r²SCAN+rVV10 shifted to the HSE06 gap predicts that C10H9Cl2HgN3 [P-1] has a threshold energy for direct absorption of 1 per micrometer of 3.63 eV, a calculated absorption threshold measured from the band-gap energy of 0.17 eV, a threshold energy for direct absorption of 10 per micrometer of 3.77 eV, an absorption coefficient at 589 nm from direct transitions of 0.00 per μm and a maximum theoretical PV efficiency for a 0.5-micrometer-thick absorber (direct absorption only) of 0.7 %. r²SCAN+U shifted to the HSE06 gap gives Na2Mn(SO4)2 [C2/c] a threshold energy for direct absorption of 1 per micrometer of 6.56 eV, a calculated absorption threshold measured from the band-gap energy of 0.48 eV, a threshold energy for direct absorption of 10 per micrometer of 7.74 eV, an absorption coefficient at 589 nm from direct transitions of 0.00 per μm and a maximum theoretical PV efficiency for a 0.5-micrometer-thick absorber (direct absorption only) of 0.0 %. r²SCAN shifted to the HSE06 gap predicts that NaCa2EuF8 [I4/mmm] has a threshold energy for direct absorption of 1 per micrometer of 6.89 eV, a calculated absorption threshold measured from the band-gap energy of 1.57 eV, a threshold energy for direct absorption of 10 per micrometer of 8.85 eV, an absorption coefficient at 589 nm from direct transitions of 0.00 per μm and a maximum theoretical PV efficiency for a 0.5-micrometer-thick absorber (direct absorption only) of 0.0 %. r²SCAN shifted to the HSE06 gap gives Rb3PaO4 [Cmmm] a threshold energy for direct absorption of 1 per micrometer of 4.80 eV, a calculated absorption threshold measured from the band-gap energy of 0.93 eV, a threshold energy for direct absorption of 10 per micrometer of 5.38 eV, an absorption coefficient at 589 nm from direct transitions of 0.00 per μm and a maximum theoretical PV efficiency for a 0.5-micrometer-thick absorber (direct absorption only) of 0.0 %. r²SCAN shifted to the HSE06 gap predicts that Rb3Hg2ZnF9 [P-3m1] has a threshold energy for direct absorption of 1 per micrometer of 5.11 eV, a calculated absorption threshold measured from the band-gap energy of 1.95 eV, a threshold energy for direct absorption of 10 per micrometer of 5.61 eV, an absorption coefficient at 589 nm from direct transitions of 0.00 per μm and a maximum theoretical PV efficiency for a 0.5-micrometer-thick absorber (direct absorption only) of 0.2 %. r²SCAN+U shifted to the HSE06 gap predicts that Rb2KU2O7 [Cmcm] has a threshold energy for direct absorption of 1 per micrometer of 4.32 eV, a calculated absorption threshold measured from the band-gap energy of 1.51 eV, a threshold energy for direct absorption of 10 per micrometer of 4.67 eV, an absorption coefficient at 589 nm from direct transitions of 0.00 per μm and a maximum theoretical PV efficiency for a 0.5-micrometer-thick absorber (direct absorption only) of 0.3 %. r²SCAN shifted to the HSE06 gap gives strontium hexaaluminate (SrAl12O19) a threshold energy for direct absorption of 1 per micrometer of 6.99 eV, a calculated absorption threshold measured from the band-gap energy of 0.44 eV, a threshold energy for direct absorption of 10 per micrometer of 8.38 eV, an absorption coefficient at 589 nm from direct transitions of 0.00 per μm and a maximum theoretical PV efficiency for a 0.5-micrometer-thick absorber (direct absorption only) of 0.0 %. r²SCAN shifted to the HSE06 gap predicts that Rb3NpF8 [I4/mmm] has a threshold energy for direct absorption of 1 per micrometer of 5.31 eV, a calculated absorption threshold measured from the band-gap energy of 1.92 eV, a threshold energy for direct absorption of 10 per micrometer of 5.71 eV, an absorption coefficient at 589 nm from direct transitions of 0.00 per μm and a maximum theoretical PV efficiency for a 0.5-micrometer-thick absorber (direct absorption only) of 0.1 %. r²SCAN shifted to the HSE06 gap gives GdYF6 [P-6] a threshold energy for direct absorption of 1 per micrometer of 10.10 eV, a calculated absorption threshold measured from the band-gap energy of 0.17 eV, a threshold energy for direct absorption of 10 per micrometer of 10.21 eV, an absorption coefficient at 589 nm from direct transitions of 0.00 per μm and a maximum theoretical PV efficiency for a 0.5-micrometer-thick absorber (direct absorption only) of 0.0 %. r²SCAN+rVV10 shifted to the HSE06 gap gives Cs3AgMg2Br8 [P-3m1] a threshold energy for direct absorption of 1 per micrometer of 4.98 eV, a calculated absorption threshold measured from the band-gap energy of 0.55 eV, a threshold energy for direct absorption of 10 per micrometer of 6.01 eV, an absorption coefficient at 589 nm from direct transitions of 0.00 per μm and a maximum theoretical PV efficiency for a 0.5-micrometer-thick absorber (direct absorption only) of 0.0 %. r²SCAN shifted to the HSE06 gap predicts that Ba9Ca3Mo4N16 [P21] has a threshold energy for direct absorption of 1 per micrometer of 3.21 eV, a calculated absorption threshold measured from the band-gap energy of 0.17 eV, a threshold energy for direct absorption of 10 per micrometer of 3.54 eV, an absorption coefficient at 589 nm from direct transitions of 0.00 per μm and a maximum theoretical PV efficiency for a 0.5-micrometer-thick absorber (direct absorption only) of 2.8 %. r²SCAN+rVV10 shifted to the HSE06 gap gives C7H6N4Zn [C2/c] a threshold energy for direct absorption of 1 per micrometer of 5.43 eV, a calculated absorption threshold measured from the band-gap energy of 0.24 eV, a threshold energy for direct absorption of 10 per micrometer of 5.70 eV, an absorption coefficient at 589 nm from direct transitions of 0.00 per μm and a maximum theoretical PV efficiency for a 0.5-micrometer-thick absorber (direct absorption only) of 0.0 %. r²SCAN+rVV10 shifted to the HSE06 gap gives K3Cu3Nb2S8 [C2/c] a threshold energy for direct absorption of 1 per micrometer of 3.07 eV, a calculated absorption threshold measured from the band-gap energy of 0.22 eV, a threshold energy for direct absorption of 10 per micrometer of 3.18 eV, an absorption coefficient at 589 nm from direct transitions of 0.00 per μm and a maximum theoretical PV efficiency for a 0.5-micrometer-thick absorber (direct absorption only) of 3.6 %. r²SCAN+rVV10 shifted to the HSE06 gap gives C4H16N10O6S [P-1] a threshold energy for direct absorption of 1 per micrometer of 5.60 eV, a calculated absorption threshold measured from the band-gap energy of 0.41 eV, a threshold energy for direct absorption of 10 per micrometer of 5.73 eV, an absorption coefficient at 589 nm from direct transitions of 0.00 per μm and a maximum theoretical PV efficiency for a 0.5-micrometer-thick absorber (direct absorption only) of 0.0 %. r²SCAN+U shifted to the HSE06 gap gives K4Co(PO4)2 [C2/m] a threshold energy for direct absorption of 1 per micrometer of 5.02 eV, a calculated absorption threshold measured from the band-gap energy of 0.40 eV, a threshold energy for direct absorption of 10 per micrometer of 6.34 eV, an absorption coefficient at 589 nm from direct transitions of 0.00 per μm and a maximum theoretical PV efficiency for a 0.5-micrometer-thick absorber (direct absorption only) of 0.0 %. r²SCAN+U+rVV10 shifted to the HSE06 gap gives RbVBr3 [P63cm] a threshold energy for direct absorption of 1 per micrometer of 4.22 eV, a calculated absorption threshold measured from the band-gap energy of 0.12 eV, a threshold energy for direct absorption of 10 per micrometer of 5.15 eV, an absorption coefficient at 589 nm from direct transitions of 0.00 per μm and a maximum theoretical PV efficiency for a 0.5-micrometer-thick absorber (direct absorption only) of 0.0 %. r²SCAN+U shifted to the HSE06 gap gives SrCoF4 [I41/a] a threshold energy for direct absorption of 1 per micrometer of 5.67 eV, a calculated absorption threshold measured from the band-gap energy of 0.01 eV, a threshold energy for direct absorption of 10 per micrometer of 8.25 eV, an absorption coefficient at 589 nm from direct transitions of 0.00 per μm and a maximum theoretical PV efficiency for a 0.5-micrometer-thick absorber (direct absorption only) of 0.0 %. r²SCAN+U shifted to the HSE06 gap predicts that K2FeF5 [C2/m] has a threshold energy for direct absorption of 1 per micrometer of 5.42 eV, a calculated absorption threshold measured from the band-gap energy of 0.11 eV, a threshold energy for direct absorption of 10 per micrometer of 6.24 eV, an absorption coefficient at 589 nm from direct transitions of 0.00 per μm and a maximum theoretical PV efficiency for a 0.5-micrometer-thick absorber (direct absorption only) of 0.0 %. r²SCAN shifted to the HSE06 gap gives perovskite cadmium hafnate a threshold energy for direct absorption of 1 per micrometer of 4.25 eV, a calculated absorption threshold measured from the band-gap energy of 0.20 eV, a threshold energy for direct absorption of 10 per micrometer of 5.09 eV, an absorption coefficient at 589 nm from direct transitions of 0.00 per μm and a maximum theoretical PV efficiency for a 0.5-micrometer-thick absorber (direct absorption only) of 0.0 %. r²SCAN shifted to the HSE06 gap gives Ca2MgGe2O7 [P-421m] a threshold energy for direct absorption of 1 per micrometer of 5.52 eV, a calculated absorption threshold measured from the band-gap energy of 0.13 eV, a threshold energy for direct absorption of 10 per micrometer of 6.05 eV, an absorption coefficient at 589 nm from direct transitions of 0.00 per μm and a maximum theoretical PV efficiency for a 0.5-micrometer-thick absorber (direct absorption only) of 0.0 %. r²SCAN shifted to the HSE06 gap predicts that sodium orthostannate (Na4SnO4) [Cmcm] has a threshold energy for direct absorption of 1 per micrometer of 3.88 eV, a calculated absorption threshold measured from the band-gap energy of 0.13 eV, a threshold energy for direct absorption of 10 per micrometer of 4.35 eV, an absorption coefficient at 589 nm from direct transitions of 0.00 per μm and a maximum theoretical PV efficiency for a 0.5-micrometer-thick absorber (direct absorption only) of 0.1 %. r²SCAN+rVV10 shifted to the HSE06 gap gives ZrF4·3H2O [P21/c] a threshold energy for direct absorption of 1 per micrometer of 7.42 eV, a calculated absorption threshold measured from the band-gap energy of 0.01 eV, a threshold energy for direct absorption of 10 per micrometer of 7.85 eV, an absorption coefficient at 589 nm from direct transitions of 0.00 per μm and a maximum theoretical PV efficiency for a 0.5-micrometer-thick absorber (direct absorption only) of 0.0 %. r²SCAN+rVV10 shifted to the HSE06 gap gives Na4GaBr5 [C2/m] a threshold energy for direct absorption of 1 per micrometer of 4.46 eV, a calculated absorption threshold measured from the band-gap energy of 0.21 eV, a threshold energy for direct absorption of 10 per micrometer of 4.54 eV, an absorption coefficient at 589 nm from direct transitions of 0.00 per μm and a maximum theoretical PV efficiency for a 0.5-micrometer-thick absorber (direct absorption only) of 0.0 %. r²SCAN+rVV10 shifted to the HSE06 gap gives C22H18 [P-1] a threshold energy for direct absorption of 1 per micrometer of 4.56 eV, a calculated absorption threshold measured from the band-gap energy of 0.05 eV, a threshold energy for direct absorption of 10 per micrometer of 4.59 eV, an absorption coefficient at 589 nm from direct transitions of 0.00 per μm and a maximum theoretical PV efficiency for a 0.5-micrometer-thick absorber (direct absorption only) of 0.0 %.